DFT results

Q: What does r2SCAN+rVV10 give for a Fe atom (in C8H17FeN2; bonded to 2 N, and to 2 O of the surface) of the adsorbed product of the step O-H* + Fe(iPr-amd)2 → O-Fe(iPr-amd)* + HiPr-amd (iPr-amd = N,N'-diisopropylacetamidinato) on α-cristobalite SiO2(101) with 4.9 single silanols per nm² (coverage 0.61 per nm²) (remark: the product may have lower forms)?
A: The minimum bond distance r_min(Fe–N) is 2.01 angstrom, the Fe-N bond length (max) is 2.13 angstrom, the shortest adsorbate–surface Fe–O distance is 1.85 angstrom, the longest Fe–O bond length to the surface is 2.26 angstrom and the perpendicular height above the outermost heavy atom of the adsorbate-free substrate is 0.8 angstrom.